Calculated properties

- MoIr2Zn (Cmmm): GGA-PBEsol density of states within about 0.4 eV of the Fermi energy 0.531 states/eV per atom
- ScFeAu4 (P4/mmm): GGA-PBEsol density of states within about 0.4 eV of the Fermi energy 0.614 states/eV per atom, spin polarization ratio near the Fermi energy -41.04 %, highest phonon frequency at q = 0 for the cell used in the calculation 258.9 1/cm, largest local spin magnetic moment μ_spin 3.079 μ_B
- FeIr3 (Fmmm): LDA density of states within about 0.4 eV of the Fermi energy 1.202 states/eV per atom, spin polarization ratio near the Fermi energy 1.00 %, largest local spin magnetic moment μ_spin 1.560 μ_B
- Ta5MoN6 (Imm2): LDA density of states within about 0.4 eV of the Fermi energy 0.294 states/eV per atom
- W3Te4 (P63/m), -1.5% uniaxial strain along [1-100]: r²SCAN density of states within about 0.4 eV of the Fermi energy 0.558 states/eV per atom, E_strain 1.357 meV/atom, longitudinal stress in uniaxial tension (+) or compression (−) -1.251 GPa
- Lu3ScZn2In2 (I4mm): HSE12s density of states within about 0.4 eV of the Fermi energy 0.503 states/eV per atom, mixing enthalpy with respect to P4/mmm Sc2ZnIn and P4/mmm Lu2ZnIn 5.868 meV/atom
- Pt3Se4S4 (R3): GGA-PBEsol density of states within about 0.4 eV of the Fermi energy 0.606 states/eV per atom, highest phonon frequency at q = 0 for the cell used in the calculation 295.5 1/cm
- Hf2Zr2S5Te3 (Pm): HSE06+D3(BJ) density of states within about 0.4 eV of the Fermi energy 0.111 states/eV per atom
- Re7Os (P-6m2): LDA density of states within about 0.4 eV of the Fermi energy 0.781 states/eV per atom, mixing energy relative to Re and Os in the P63/mmc structure -31.09 meV/atom
- Pb5Ge4Si3 (P3m1), lattice fixed to that of Sn5Ge4Si3: r2SCAN+SOC density of states within about 0.4 eV of the Fermi energy 0.220 states/eV per atom
- V6Mo3MnCr2 (Cmmm): HSE12s+SOC density of states within about 0.4 eV of the Fermi energy 0.599 states/eV per atom
- Nb6Pt3CuNi2 (C2/m), under 20 GPa: r²SCAN density of states within about 0.4 eV of the Fermi energy 0.575 states/eV per atom